Calculated properties

[DFT-PBEsol] Au (#225): density = 19.21 g/cm^3, average nearest-neighbor distance = 2.888 Å, unit cell dimension a = 4.084 Å, average nearest-neighbor distance at the 12-coordinate Au site = 2.888 Å; vs observed: density = 19.32 g/cm³ (fcc, 273 K), a = 4.078 Å (fcc)
[DFT-PBE] SnO2 (P6222): density = 3.591 g/cm^3, average nearest-neighbor distance = 1.950 Å, unit cell dimension a = 6.029 Å, cell parameter along the c axis = 6.641 Å, average nearest-neighbor distance at the 4-coordinate Sn site = 1.950 Å; vs observed: SnO2 (tetragonal, hexagonal or orthorhombic): density = 6.95 g/cm³
[r2SCAN+D3(BJ)] ordered GaSe0.75S0.25 (#156): density = 4.791 g/cm^3, average nearest-neighbor distance = 2.419 Å, unit cell dimension a = 3.710 Å, cell parameter along the c axis = 15.93 Å, average nearest-neighbor distance at the 4-coordinate Ga site = 2.426 Å
[DFT (r2SCAN)] VWCrN3 (#156) (remark: doubtful: the cells may be in different spin or electronic states, so their differences needn't come from the stated change): density = 10.07 g/cm^3, average nearest-neighbor distance = 2.083 Å, unit cell dimension a = 2.788 Å, cell parameter along the c axis = 8.050 Å
[DFT-PBEsol] hexagonal Li3P: density = 1.500 g/cm^3, average nearest-neighbor distance = 2.458 Å, unit cell dimension a = 4.201 Å, cell parameter along the c axis = 7.505 Å, average nearest-neighbor distance at the 11-coordinate P site = 2.604 Å; vs observed: density = 1.43 g/cm³ (hexagonal), a = 4.264, c = 7.579 Å (Na3As type)
[DFT-PBEsol] zinc-blende CdSe (#216): density = 5.614 g/cm^3, average nearest-neighbor distance = 2.639 Å, unit cell dimension a = 6.095 Å, average nearest-neighbor distance at the 4-coordinate Cd site = 2.639 Å; vs observed: density = 5.67 g/cm³ (zincblende), a = 6.05 Å (cubic, 300 K)
[rev-vdW-DF2] Pd2PBr (#187): density = 6.295 g/cm^3, average nearest-neighbor distance = 2.387 Å, unit cell dimension a = 4.064 Å, average distance from the Pd site to the atoms in its nearest-neighbour shell = 2.434 Å
[DFT-PBEsol] BeZn3Se4 (#156): density = 5.136 g/cm^3, average nearest-neighbor distance = 2.359 Å, unit cell dimension a = 3.891 Å, cell parameter along the c axis = 12.85 Å, average nearest-neighbor distance at the 4-coordinate Se site = 2.393 Å
[DFT-PBE] LiBiO2 (#194): density = 5.949 g/cm^3, average nearest-neighbor distance = 1.949 Å, unit cell dimension a = 3.651 Å, cell parameter along the c axis = 11.99 Å, average nearest-neighbor distance at the 2-coordinate Li site = 1.789 Å
[DFT (r2SCAN)] Au2Mg (I4/mmm): density = 13.21 g/cm^3, average nearest-neighbor distance = 2.817 Å, unit cell dimension a = 3.436 Å, cell parameter along the c axis = 8.908 Å, average nearest-neighbor distance at the 14-coordinate Mg site = 3.024 Å
[r2SCAN+D3(BJ)] Sn2ZrS6 (#164): density = 4.209 g/cm^3, average nearest-neighbor distance = 2.567 Å, unit cell dimension a = 3.662 Å, average nearest-neighbor distance at the 6-coordinate Sn site = 2.570 Å
[DFT (LDA)] NiPt (#187): density = 16.46 g/cm^3, average nearest-neighbor distance = 2.586 Å, unit cell dimension a = 2.668 Å, cell parameter along the c axis = 4.154 Å, average nearest-neighbor distance at the 12-coordinate Pt site = 2.627 Å
[DFT-PBEsol] AlV (P-6m2): density = 4.553 g/cm^3, average nearest-neighbor distance = 2.701 Å, unit cell dimension a = 2.737 Å, cell parameter along the c axis = 4.381 Å, average nearest-neighbor distance at the 12-coordinate Al site = 2.719 Å
[DFT-PBE] Ag2ScAlO4 (#187): density = 5.715 g/cm^3, average nearest-neighbor distance = 2.058 Å, unit cell dimension a = 3.075 Å, cell parameter along the c axis = 24.96 Å, average nearest-neighbor distance at the 6-coordinate Sc site = 2.084 Å
[DFT-PBEsol] Nb3Co3Ge2Si (#189): density = 8.560 g/cm^3, average nearest-neighbor distance = 2.440 Å, unit cell dimension a = 6.197 Å, cell parameter along the c axis = 3.667 Å, average nearest-neighbor distance at the 15-coordinate Nb site = 2.878 Å
[DFT (r2SCAN)] cubic TlCaF3: density = 5.674 g/cm^3, average nearest-neighbor distance = 2.410 Å, unit cell dimension a = 4.452 Å, average nearest-neighbor distance at the 12-coordinate Tl site = 3.148 Å
[DFT-PBEsol] Hf2Ag (#139): density = 12.97 g/cm^3, average nearest-neighbor distance = 2.967 Å, unit cell dimension a = 3.178 Å, cell parameter along the c axis = 11.78 Å, average nearest-neighbor distance at the 12-coordinate Ag site = 3.037 Å
[DFT-PBEsol] ordered AlTe0.25Se0.25S0.5 (#42): density = 3.482 g/cm^3, average nearest-neighbor distance = 2.509 Å, unit cell dimension a = 6.029 Å, length of lattice vector b = 10.76 Å, cell parameter along the c axis = 11.13 Å, average distance from the Al site to the atoms in its nearest-neighbour shell = 2.973 Å
[DFT-PBEsol] face-centered cubic Al: density = 2.760 g/cm^3, unit cell dimension a = 4.019 Å; vs observed: density = 2.7 g/cm³ (cast), a = 4.04 Å
[DFT (r2SCAN)] Mg2ZnO3 (P63mc): density = 3.800 g/cm^3, average nearest-neighbor distance = 1.971 Å, unit cell dimension a = 3.268 Å, cell parameter along the c axis = 15.31 Å
[DFT-PBEsol] LaLuIn2O6 (R32): density = 7.907 g/cm^3, average nearest-neighbor distance = 2.148 Å, unit cell dimension a = 5.793 Å, cell parameter along the c axis = 13.86 Å, average nearest-neighbor distance at the 3-coordinate Lu site = 2.135 Å
[DFT-PBE] ScY (#166): density = 3.926 g/cm^3, average nearest-neighbor distance = 3.402 Å, unit cell dimension a = 3.440 Å, cell parameter along the c axis = 16.57 Å, average nearest-neighbor distance at the 12-coordinate Sc site = 3.421 Å
[DFT-PBE] Ga2Al5BN8 (#156): density = 3.977 g/cm^3, average nearest-neighbor distance = 1.847 Å, unit cell dimension a = 3.095 Å, cell parameter along the c axis = 19.99 Å, average nearest-neighbor distance at the 4-coordinate Ga site = 1.938 Å
[DFT (r2SCAN)] Sc4Al3N7 (#12): density = 4.204 g/cm^3, average nearest-neighbor distance = 2.058 Å, unit cell dimension a = 10.16 Å, length of lattice vector b = 3.082 Å, cell parameter along the c axis = 9.089 Å, β (conventional cell) = 94.90 degrees